At the HSE06 ΔSCF on r2SCAN geometries level, an O atom (of a hydroxyl; neighbours In at 2.19 Å (which has 5 O), In at 2.24 Å (7 O), In at 2.28 Å (6 O); H at 1.004 Å; 1.0 Å from the defect) at interstitial H (charge -1; as a hydroxyl; nearest metals In at 2.4 Å, In at 2.5 Å, In at 2.6 Å, In at 2.8 Å and In at 3.1 Å) in amorphous In2O3 (remark: a learned potential made the glass; the structure isn't a minimum in HSE06; metals trap two of the electrons, and in HSE06 such forms are almost never as stable as charge +1; includes a lasting rearrangement of the glass; without the cell's charged background, about 0.2 eV higher per unit of positive charge) shows a XPS chemical shift ΔE_b of the O 1s level relative to its mean in the defect-free film of 1.23 eV.

At the PBEsol ΔSCF on r2SCAN geometries level, an O atom (bonded to 3 Ti at 2.08 to 2.16 Å, 1 Al at 2.11 Å and 1 Hf at 2.15 Å; bonded to the added Al; 1.2 Å outside the electrode's outer plane that the polarization points towards) at Al on N's site (in the electrode's outer plane that the polarization points towards) in a stack of TiN(111)/o-Hf0.5Zr0.5O2/TiN(111) capacitor with 5.6 excess O atoms/nm² (remark: atoms' shifts narrowly missed their lab check; one small model of the interface; the oxide has a head-to-head domain wall; includes a wider rearrangement of the stack; atoms move off their sites; the shift's zero is unsure by a few tenths of an eV) shows a core-level O 1s binding-energy shift (relative to the mean line 3 to 5.5 Å from the metal in the orthorhombic Hf0.5Zr0.5O2 without the defect) of 0.13 eV, an initial-state part of the O 1s shift (relative to the mean line 3 to 5.5 Å from the metal in the orthorhombic Hf0.5Zr0.5O2 without the defect) of 0.50 eV and a final-state (screening) part of the O 1s shift (relative to the mean line 3 to 5.5 Å from the metal in the orthorhombic Hf0.5Zr0.5O2 without the defect) of -0.37 eV.